Computed values

hybrid DFT (HSE06) predicts that a neutral vacant S site in 2H-molybdenum disulfide (P63/mmc, No. 194) (+2% biaxial strain in the (0001) plane, 24-atom supercell) has a calculated maximum gap around the Fermi energy of 0.484 eV and a calculated E_gap (HOMO-LUMO) of 0.484 eV.
BLYP gives a neutral vacant O site in O3-NaScO2 (supercell of 28 atoms) a calculated maximum gap around the Fermi energy of 2.910 eV and a calculated E_gap (HOMO-LUMO) of 0.859 eV.
DFT (PBE) gives a neutral vacant As site in CuAu-I InAlAs2 (+2% biaxial strain in the (001) plane, 32-atom supercell) a calculated maximum gap around the Fermi energy of 0.861 eV and a calculated E_gap (HOMO-LUMO) of 0.000 eV.
HSE06@PBE gives O-site N (site 3 of 3) in antimony pentoxide (Cmcm, No. 63) (1 in every 30 substituted) a calculated maximum gap around the Fermi energy of 1.845 eV, a calculated E_gap (HOMO-LUMO) of 1.845 eV, a net spin magnetisation per cell of 1 Bohr magnetons and a largest on-site spin moment of 0.280 Bohr magnetons. Experiment gives Sb2O5 (phase not stated) a band gap of 3.0 eV (anodic passive film on the metal).
DFT (PBEsol) gives TiSiC2 (P3m1, No. 156) a calculated maximum gap around the Fermi energy of 0.395 eV and a calculated E_gap (HOMO-LUMO) of 0.395 eV.
PBE0@PBE predicts that Bi-site Sn (site 3 of 3) in Bi3AlO6 (R3, No. 146) (1 in every 9 substituted) (remark: doubtful) has a calculated maximum gap around the Fermi energy of 1.698 eV.
DFT (r2SCAN) predicts that a neutral Sb vacancy in a sheet of SnBiSbS4 (28-atom cell) has a calculated maximum gap around the Fermi energy of 0.517 eV and a calculated E_gap (HOMO-LUMO) of 0.000 eV.
hybrid DFT (HSE06) gives Mo-site W (next to 6 Se) in Mo2SSe3 (P3m1, No. 156) (1 in every 8 substituted) a calculated maximum gap around the Fermi energy of 1.191 eV and a calculated E_gap (HOMO-LUMO) of 1.191 eV.